Calculated properties

Cu4GaAl7 [R3m] by MACE-MPA-0 (machine-learned potential) (remark: without LO-TO splitting) -> maximum zone-center phonon frequency (no LO-TO splitting) 267 cm^-1
ordered Sn0.5Ge0.5Te [No. 160] by PET-OMAD-S (machine-learned potential) (remark: without LO-TO splitting) -> maximum zone-center phonon frequency (no LO-TO splitting) 151 cm^-1